AgCuAu₂Sn₂ (Cmcm) (+2.4% biaxial strain in the (001) plane) was studied in RPBE, where its electronic density of states near the Fermi level (within about 0.4 eV) equals 0.376 states/eV per atom and its average in-plane stress (σxx + σyy)/2 (tensile > 0) equals 1.729 GPa.
Within DFT-r2SCAN, Sr₂TiVO₆ (P4/mmm) (+0.75% shear strain between [100] and [001]) is found to have an average nearest-neighbor distance of 2.093 Å, a d_min(Sr–first shell) of 2.730 Å and a first-shell Sr bond distance (max.) of 2.763 Å.
Within HSE06@PBE, ordered InSe₀.₅S₀.₅ (Pm) (-3% uniaxial strain along [100], other dimensions held) is found to have a calculated electronic band gap of 1.41 eV.
Within DFT-r2SCAN, TiSi₂O₆ (C222) (on the lattice of GeSi2O6) is found to have a calculated electronic band gap of 4.99 eV.
Within DFT-r2SCAN, a sheet of ZrSnSe₄ (+4.8% uniaxial strain in its plane, at right angles to a shortest lattice vector) is found to have an electronic density of states near the Fermi level (within about 0.2 eV) of 0.167 states/eV per atom.
MgZnHf₂O₆ (R3) was studied in DFT-PBEsol, where its lowest optical phonon frequency at Γ (imaginary shown as negative) equals 113.6 cm-1.
As measured, GaS (P63/mmc) has a band gap of 2.5 eV. gallium(II) sulfide (P6₃mc) was studied in DFT (LDA), where its calculated electronic band gap equals 1.31 eV.
Within DFT-PBE, Ca₆PSbCl₆ (P4/mmm) is found to have an εs of 13.3.
Within DFT-PBE, niobium arsenide (I4₁md) is found to have a lowest optical phonon frequency at Γ (imaginary shown as negative) of 143.3 cm-1.
ordered Si₀.₅Ge₀.₅ (P2₁/m) (-2% biaxial strain in the (001) plane) was studied in DFT-PBEsol, where its unit cell dimension a equals 5.423 Å, its cell length b equals 3.845 Å, its c-axis lattice parameter equals 7.933 Å, its mass per unit volume equals 4.045 g/cm³, its average nearest-neighbor distance equals 2.356 Å and its d_min(Si–first shell) equals 2.336 Å.
M'-type yttrium tantalate (at 10 GPa) was studied in DFT-PBE, where its harmonic mean of the directional hole effective masses equals 1.866 m₀.
Within PW91, WTaCAl (R3m) (remark: without LO-TO splitting) is found to have a highest Γ-point phonon frequency of 684 cm-1.